gas-phase reaction GaF3(C2H4) → GaF3 + C2H4 by a collision-limit estimate on ωB97M(2)//PBE0-D3(BJ) (remark: not checked against measurements) => upper bound on log10(k∞/s⁻¹) at 200 °C 9.1, upper bound on log10(k∞/s⁻¹) at 300 °C 10.4, upper bound on log10(k∞/s⁻¹) at 400 °C 11.3
gas-phase reaction TiH(OMe)3 → TiH(OMe)2 + OMe by a collision-limit estimate on CCSD(T)//PBE0-D3(BJ) (remark: not checked against measurements) => upper bound on log10(k∞/s⁻¹) at 200 °C -28.7, upper bound on log10(k∞/s⁻¹) at 300 °C -20.2, upper bound on log10(k∞/s⁻¹) at 400 °C -14.3
the gas-phase reaction As(NMe2)3 → As(NMe2)2 + NMe2 by a collision-limit estimate on ωB97M(2)//PBE0-D3(BJ) (remark: not checked against measurements) => upper bound on log10(k∞/s⁻¹) at 200 °C -6.8, upper bound on log10(k∞/s⁻¹) at 300 °C -2.1, upper bound on log10(k∞/s⁻¹) at 400 °C 1.2
gas-phase reaction W(OH)5 → W(OH)4 + OH by a collision-limit estimate on ωB97M-V//PBE0-D3(BJ) (remark: not checked against measurements) => upper bound on log10(k∞/s⁻¹) at 200 °C -25.4, upper bound on log10(k∞/s⁻¹) at 300 °C -17.8, upper bound on log10(k∞/s⁻¹) at 400 °C -12.5